Calculated properties

We ran r²SCAN on GaTa3C (Cmcm) and found that its modulus of rigidity (G) is 105 GPa and its elastic modulus is 274 GPa.
We ran r2SCAN+rVV10 on Sc2SbTe (R-3m) and found that its modulus of rigidity (G) is 42 GPa and its elastic modulus is 104 GPa.
When tetragonal LuLiF4 is calculated with r²SCAN, the modulus of rigidity (G) is 36 GPa and the elastic modulus is 95 GPa.
We ran r²SCAN on MnCuSb (F-43m) and found that its modulus of rigidity (G) is 39 GPa and its elastic modulus is 102 GPa.
We ran r²SCAN on hexagonal BaTiO3 (P63/mmc) and found that its modulus of rigidity (G) is 85 GPa and its elastic modulus is 216 GPa. When BaTiO3 (P4mm) is measured, the Young's modulus is 110 GPa. When BaTiO3 (tetragonal, P4mm) is measured, the shear modulus is 67 GPa (293 K, polycrystal average from single-crystal data).
We ran r2SCAN+rVV10 on NbTaBa2O6 (Fm-3m) and found that its modulus of rigidity (G) is 100 GPa and its elastic modulus is 256 GPa.
We ran r2SCAN+rVV10 on MgNaBr3 (R-3) and found that its modulus of rigidity (G) is 13 GPa and its elastic modulus is 33 GPa.
When Ti2O3 (C2/m) is calculated with r²SCAN, the modulus of rigidity (G) is 97 GPa and the elastic modulus is 248 GPa. In experiments on Ti2O3 (R-3c), the shear modulus is 94.5 GPa.
We ran r2SCAN+rVV10 on BiPtTh (F-43m) and found that its modulus of rigidity (G) is 16 GPa and its elastic modulus is 46 GPa.
We ran r²SCAN on AlSc3La4O12 (P2_1/c) and found that its modulus of rigidity (G) is 91 GPa and its elastic modulus is 231 GPa.
When HfGeSe3 (R3m) is calculated with r2SCAN+D4, the modulus of rigidity (G) is 19 GPa and the elastic modulus is 46 GPa.
When Cs2GeICl3 (Pnma) is calculated with r2SCAN+rVV10, the modulus of rigidity (G) is 6 GPa and the elastic modulus is 16 GPa.
When Zn2Ag2GeSiTe6 (P1) is calculated with r²SCAN, the modulus of rigidity (G) is 12 GPa and the elastic modulus is 31 GPa.
We ran r²SCAN on CsScP2Se6 (P312) and found that its modulus of rigidity (G) is 7 GPa and its elastic modulus is 19 GPa.
We ran r²SCAN on Sc2LaBaTlSe2S4 (Cc) and found that its modulus of rigidity (G) is 26 GPa and its elastic modulus is 65 GPa.
We ran r2SCAN+U on V2MgK2O7 (P4_2/mnm) and found that its modulus of rigidity (G) is 18 GPa and its elastic modulus is 46 GPa.
When MnMgB24C4 (Imm2) is calculated with r²SCAN, the modulus of rigidity (G) is 220 GPa and the elastic modulus is 503 GPa.
We ran r2SCAN+D4 on C49 HfSi2 and found that its modulus of rigidity (G) is 105 GPa and its elastic modulus is 251 GPa.
When SbPS4 (C2) is calculated with r2SCAN+rVV10, the modulus of rigidity (G) is 8 GPa and the elastic modulus is 23 GPa.
When Be4GeTe5 (P3m1) is calculated with r2SCAN+rVV10, the modulus of rigidity (G) is 38 GPa and the elastic modulus is 92 GPa.
When Al2MgCsF9 (C2/c) is calculated with r²SCAN, the modulus of rigidity (G) is 53.3 GPa and the elastic modulus is 127 GPa.
When CoZnS2 (P-4m2) is calculated with r2SCAN+rVV10, the modulus of rigidity (G) is 35 GPa and the elastic modulus is 92 GPa.
We ran r²SCAN on InAgMg2 (P4/mmm) and found that its modulus of rigidity (G) is 14 GPa and its elastic modulus is 38 GPa.
We ran r²SCAN on Rh5Ga3O12 (C2/c) and found that its modulus of rigidity (G) is 69 GPa and its elastic modulus is 186 GPa.